Computed values

Ir2 Sc1 Ti1 (No. 123), lattice fixed to that of ScTiNi2 by r2SCAN-L -> DOS within ~0.2 eV of E_F 0.778 states/eV per atom, avg. Fermi velocity v_F 3.621 10⁵ m/s